crystal, symmetry, theory, effective mass of electrons [m₀]
Mg3HgSe2Te2, R3m, LDA+U, 0.08